{"formula": "Ta2TiB6", "sg": "R-3m", "xc": "PET-OMAD-S (machine-learned potential)", "speed of sound (shear waves, polycrystal) [km/s]": 4.643, "Debye temperature ΘD from the average sound velocity [K]": 736.7}
{"formula": "Ca4S3O", "sg": "Pm-3m", "xc": "DFT (PBEsol)", "speed of sound (shear waves, polycrystal) [km/s]": 4.108, "Debye temperature ΘD from the average sound velocity [K]": 493.9}
{"formula": "L10 PdPt", "xc": "DFT (PBEsol)", "speed of sound (shear waves, polycrystal) [km/s]": 2.051, "Debye temperature ΘD from the average sound velocity [K]": 280.9}
{"formula": "L12 PdAu3", "sg": "Pm-3m", "xc": "PET-OMAD-S (machine-learned potential)", "speed of sound (shear waves, polycrystal) [km/s]": 1.372, "Debye temperature ΘD from the average sound velocity [K]": 182.7}
{"formula": "ordered Cd0.5Hg0.5S", "sg": "Cm", "xc": "DFT (PBEsol)", "speed of sound (shear waves, polycrystal) [km/s]": 1.627, "Debye temperature ΘD from the average sound velocity [K]": 186.5}
{"formula": "CuAu-ordered Ga0.5Al0.5N", "case": "+2.4% biaxial strain in the (001) plane", "xc": "DFT (PBEsol)", "speed of sound (shear waves, polycrystal) [km/s]": 4.838, "Debye temperature ΘD from the average sound velocity [K]": 715.9}
{"formula": "layered LiRhO2", "sg": "R-3m", "case": "-1% biaxial strain in the (0001) plane", "xc": "DFT (PBEsol)", "speed of sound (shear waves, polycrystal) [km/s]": 2.846, "Debye temperature ΘD from the average sound velocity [K]": 452.8}
{"formula": "Sr3Ga3SiGe2H3", "sg": "R3", "xc": "PET-OMAD-S (machine-learned potential)", "speed of sound (shear waves, polycrystal) [km/s]": 2.663, "Debye temperature ΘD from the average sound velocity [K]": 332.4}
{"formula": "Cd2SeS", "sg": "Cm", "xc": "DFT (PBEsol)", "speed of sound (shear waves, polycrystal) [km/s]": 1.737, "Debye temperature ΘD from the average sound velocity [K]": 195.6}
{"formula": "CaAlSiH", "sg": "P3m1", "case": "-2% biaxial strain in the (0001) plane", "xc": "DFT (PBEsol)", "speed of sound (shear waves, polycrystal) [km/s]": 4.215, "Debye temperature ΘD from the average sound velocity [K]": 547.0}
{"formula": "B3N2As", "sg": "I-4m2", "case": "-0.8% biaxial strain in the (001) plane", "xc": "DFT (PBEsol)", "speed of sound (shear waves, polycrystal) [km/s]": 6.980, "Debye temperature ΘD from the average sound velocity [K]": 1143}
{"formula": "zinc-blende GaAs", "sg": "F-43m", "case": "+4.5% biaxial strain in the (001) plane", "xc": "DFT (PBEsol)", "speed of sound (shear waves, polycrystal) [km/s]": 2.785, "Debye temperature ΘD from the average sound velocity [K]": 318.9, "experiment": "unstrained GaAs (F-43m): transverse speed of sound 3.35 km/s (300 K), Debye temperature 344 K (0 K)"}